{"formula": "Pb3S2Se", "sg": "Immm", "xc": "r²SCAN+SOC", "remark": "doubtful: the gap is so narrow that the bands may be crossed or inverted", "calculated band gap [eV]": 0.14}
{"formula": "ScGe", "sg": "Pnma", "case": "neutral Ge interstitial, 32-atom cell, Sc-rich", "xc": "PBEsol", "formation energy [eV]": 4.85}
{"formula": "AgBa2Ir3Sn4", "sg": "P-4m2", "case": "neutral V_Ba center, 30-atom supercell", "xc": "HSE06", "density of states within about 0.4 eV of the Fermi level [states/eV per atom]": 0.547}
{"formula": "IrN2", "sg": "P21/c", "case": "Hf substituting for Ir, 1 in 16", "xc": "PBEsol", "substitution energy [eV]": -2.33}
{"formula": "F7In3Se", "sg": "P3m1", "case": "ultrathin sheet, number of layers: 2", "xc": "rVV10", "cleavage energy [J/m2]": 0.14}
{"formula": "Cu2ZnAl2", "sg": "Pmmn", "case": "(100) surface, 8.1 Å film", "xc": "optB86b-vdW", "density of states within about 0.2 eV of the Fermi level [states/eV per atom]": 0.351}
{"formula": "SrLu2O4 (strontium lutetium oxide)", "sg": "Cmcm", "case": "neutral Lu_Sr center, 28-atom simulation cell, with respect to the elemental phases", "xc": "PBEsol", "formation energy [eV]": 0.54}
{"formula": "Ag3O4 (silver(II,III) oxide)", "sg": "P21/c", "case": "(010) surface, 13.8 Å thick layer", "xc": "r2SCAN", "surface energy [J/m2]": 1.13}
{"formula": "Ga6P5Sb", "sg": "P3m1", "xc": "HISS", "calculated widest gap near the Fermi level [eV]": 0.497, "calculated gap between filled and empty levels [eV]": 0.497}
{"formula": "TiZn", "sg": "P4/mmm", "case": "(101) surface, 9.0 Å film", "xc": "PBEsol", "calculated band gap [eV]": 0.00}
{"formula": "La3RhSn2Zn3", "sg": "P-62m", "xc": "PET-MAD-S 1.6 (machine-learned potential)", "volume [Å³/atom]": 24.2}
{"formula": "BaGa9Ir2", "sg": "P6/mmm", "case": "Pt_Ir center, on 1 of 4 sublattice sites", "xc": "r2SCAN", "lattice constant a [Å]": 8.129, "lattice constant c [Å]": 4.060, "mean distance from the doped site to its 3 nearest neighbours [Å]": 2.352, "change in volume per atom [%]": 0.787}
{"formula": "WNi6Ga", "sg": "P4/mmm", "case": "Si substituting for Ga, 1 in 4", "xc": "r2SCAN", "density of states within about 0.4 eV of the Fermi level [states/eV per atom]": 0.731}
{"formula": "NbMo8", "sg": "I4/mmm", "case": "(110) surface, 20.0 Å film", "xc": "LDA", "density of states within about 0.2 eV of the Fermi level [states/eV per atom]": 0.694}
{"formula": "L12 Ir3Ta", "sg": "Pm-3m", "case": "Sc_Ta center, on 1 of 8 sublattice sites", "xc": "MS-B86bl", "remark": "doubtful: it includes the strain energy of another functional's geometry", "substitution energy [eV]": -0.01}
{"formula": "PdCu4", "sg": "C2/m", "case": "neutral Pd vacancy, 30-atom cell, Pd-rich", "xc": "SevenNet-l3i5 (machine-learned potential)", "formation energy [eV]": 1.63}